compound	space group	case	theory	remark	dissociative adsorption barrier of gas-phase H₂ (r2SCAN) [eV]	r2SCAN activation energy for dissociation of adsorbed H₂ [eV]	E_TS for H₂ dissociation in r2SCAN [eV]	final-state energy for H₂ dissociation onto adjacent sites (r2SCAN) [eV]
MgZnS₂	Pna2₁, #33	(010) face	r2SCAN	on (010), next to S and Zn	1.194	1.34	1.19	0.96